Simulation summary

Compound; Space group; Theory; Hill shear modulus [GPa]; VRH-averaged elastic modulus E [GPa]; Highest phonon frequency at q = 0 for the cell used in the calculation [cm^-1]; Mixing enthalpy with respect to P-3m1 Rb₂PdC₂ and P-3m1 Cs₂PdC₂ [meV per atom]; Poisson's ratio (Voigt–Reuss–Hill average)
CsRbPdC2; P3m1; PET-OMAD-S (machine-learned potential); 14.04; 36.84; 1817; 4.980; 0.312